| Compound | System | Functional | Remark | Result |
|---|---|---|---|---|
| NH₃* + F* → NH₂* + HF* step on the (110) surface of NiAl with mixed Al/Ni termination | - | rev-vdW-DF2 | not checked against measurements | reaction energy (each species adsorbed separately) 1.19 eV |
| SiHCl₂* dissociation to SiCl₂* + H* on Si-terminated IrSi(011) (cell axes ordered b < a < c) | - | r2SCAN+rVV10//rev-vdW-DF2 | not checked against measurements | reaction energy (each species adsorbed separately) -0.38 eV |
| CH₂NH₂* dissociation to CH₂* + NH₂* on Si-terminated TiSi₂ (C54) (111) | - | r2SCAN+rVV10//rev-vdW-DF2 | not checked against measurements | reaction energy (each species adsorbed separately) -0.63 eV |
| H–I bond cleavage in adsorbed HI on W(110), leaving H* and I* | - | RPBE//rev-vdW-DF2 | not checked against measurements | reaction energy (each species adsorbed separately) -2.34 eV |
| a-Al₂O₃ (7.2 OH/nm²) | reaction W(CO)6 → W(CO)5* + CO at a full inhibitor layer of aniline (bound by aniline + OH* → C6H6N* + H2O; 4.5 per nm²), less one molecule per cell,, 1.11 nm² cell | optB88-vdW//r2SCAN+rVV10 | not checked against measurements; one patch of a glass that a learned potential made; the slab has a lower form | reaction energy (from the separated reactants to the adsorbed products) 1.92 eV; reaction energy (from the separated reactants to the separated products) 2.05 eV |
| the reaction CH3NC* → CH3* + CN* on Mo/N-terminated β-Mo2N(001) | - | rev-vdW-DF2 | not checked against measurements | reaction energy (each species adsorbed separately) -0.23 eV |
| a-SiO₂ (4.1 OH/nm²) | reaction O-H* + HfCp(NMe2)3 → O-Hf(C5H5)(NMe2)2* + HNMe2 (HfCp(NMe2)3 = (cyclopentadienyl)tris(dimethylamido)hafnium) at a full inhibitor layer of butanoic acid (bound by nPrCOOH + OH* → C4H7O2* + H2O; 3.4 per nm²), less one molecule per cell,, 1.45 nm² cell | r2SCAN+rVV10 | not checked against measurements; one patch of a glass that a learned potential made; the slab has a lower form | reaction energy (from the separated reactants to the adsorbed products) -2.19 eV |
| decomposition of surface-bound cyclo[CH(SiI₂)CHCHCHCH] to surface cyclopentadienyl and surface SiI₂ on TaSi₂(10-12) terminated by Si | - | rev-vdW-DF2 | not checked against measurements | reaction energy (each species adsorbed separately) 0.47 eV |
| amorphous Si₄₂C₁₀O₆₄ cell representing H-free SiOC with 9 at.% C | reaction Si-C + HF → Si-F + H-C of one molecule with one Si-C bond, at one 1.89 Å bond picked as typical, with the attacked Si bonded to 2 O and 2 C, and the leaving C to 4 Si at angles of 82°, 112° and 120° to the bond | rev-vdW-DF2 on r2SCAN+rVV10 geometries | the same calculation in r2SCAN+rVV10 missed its lab check on reaction energies; the glass is a bond-switching model | reaction energy (from the free gas and the empty glass, negative if favourable) -0.14 eV |
| hydroxylated (0001) surface of hexagonal La₂O₃ with 10.0 OH groups per nm² | reaction aniline → NHPh* + H* (by N-H scission), 1.20 nm² cell | rev-vdW-DF2//r2SCAN+rVV10 | not checked against measurements; the product is barely a minimum; the slab has a lower form; the surface has many forms, and lower ones may exist | reaction energy (from the separated reactants to the adsorbed products) -0.57 eV |
| Cu2O(100) with 5.6 bridging OH per nm² (a model of copper's native oxide) | reaction O-H* + WCl5 → O-WCl4* + HCl, 1.43 nm² cell | HSE06-D3(BJ)//r2SCAN+rVV10 | not checked against measurements | reaction energy (from the separated reactants to the adsorbed products) -2.08 eV; reaction energy (from the separated reactants to the separated products) -1.82 eV; desorption energy of the gaseous product 0.26 eV |
| bare TiN(100) | reaction Ru(tmm)(CO)3 → Ru(tmm)(CO)2* + CO* (Ru(tmm)(CO)3 = tricarbonyl(trimethylenemethane)ruthenium) at a full inhibitor layer of pivalic acid (bound by tBuCOOH → C5H9O2* + ½ H2; 3.9 per nm²), less one molecule per cell,, 1.78 nm² cell | rev-vdW-DF2//r2SCAN+rVV10 | not checked against measurements | reaction energy (from the separated reactants to the adsorbed products) 2.16 eV |
| amorphous Si3N4 with 4.3 NH2 and 4.3 NH per nm² | etch step (*N)3SiF + HF(g) + H2O(g) → (*N)2SiF2 + *NH + H2O(g) (HF breaking the Si-N back bond, with H2O as the proton's relay), at the Si that starts bonded to F at 1.61, N at 1.74, N at 1.74 and N at 1.75 Å, whose 1.74 Å bond breaks, 1.16 nm² cell | HSE06-D3(BJ)//r2SCAN+rVV10 with a CCSD(T) cluster correction | not checked against measurements; its edge-sharing tetrahedra may be unusually reactive; one patch of a glass that a learned potential made; one site of one small amorphous model; the surface is metastable, as it has a lower form | reaction energy (from the separated reactants to the separated products) -1.09 eV; reaction energy (from the separated reactants to the adsorbed products, before desorption) -1.74 eV; desorption energy of the gaseous product 0.65 eV |
| *CHOH → *HCO + *H over Rh(211) | - | rev-vdW-DF2 | not checked against measurements | reaction energy (each species adsorbed separately) -0.31 eV |
| CH₂CHCH₂* + O* → CH₂CHCH* + OH* on Ir(211) | - | RPBE//rev-vdW-DF2 | not checked against measurements | reaction energy (each species adsorbed separately) 0.33 eV |
| bare molybdenum(110) | reaction MoCl5 → MoCl4* + Cl* at a full inhibitor layer of ethanethiol (bound by EtSH → C2H5S* + ½ H2; 5.9 per nm²), less one molecule per cell,, 1.54 nm² cell | r2SCAN+rVV10 | not checked against measurements; the inhibitors move aside, over an unknown barrier | reaction energy (from the separated reactants to the adsorbed products) -4.09 eV |